alpha-cristobalite SiO2, (0 0 1) facet, t_film = 8.8 Å | DFT-PBEsol | surface energy: 2.05 J/m²; vs experimental value: SiO2 (phase not stated): mean surface energy 0.2577 J/m² (powder, filler surface in air, sum of dispersion and polar components, gravimetric wetting measurement)
MnFePdSi [F-43m] | DFT-r2SCAN | density of states within about 0.2 eV of the Fermi level: 0.300 states/eV per atom | mean Fermi velocity: 5.446 10⁵ m/s | spin polarisation near the Fermi level: 88.34 % | largest spin moment on one atom: 3.417 μB
ordered NbSe1.5S0.5, ultrathin sheet | DFT-PBE (remark: doubtful) | density of states within about 0.4 eV of the Fermi level: 0.671 states/eV per atom
Ga2AlP3 [I-4m2], (1 0 0) facet, t_film = 3.9 Å | DFT-PBEsol | mean distance to the nearest neighbour: 2.285 Å | distance between the film's outermost nuclei: 3.410 Å | shortest distance between two atoms: 2.277 Å
BeZn2S3 [P3m1], In substituting for Zn (site 2 of 2), 12.5% In | DFT-r2SCAN | lattice constant a: 3.713 Å | lattice constant c: 9.308 Å | mean distance from the doped site to its 4 nearest neighbours: 2.570 Å | change in volume per atom: 3.782 %
BiSbS3 [R3m] | PBE+D3 | computed band gap: 0.37 eV
SrPbS2O6 [Pm] | DFT-PBE | static dielectric constant: 25.8
VSnH [P-6m2] | MACE-MPA-0 (machine-learned potential) (remark: doubtful: it relaxed to a cell whose proportions differ from the given one's by over 8%) | bulk modulus: 108 GPa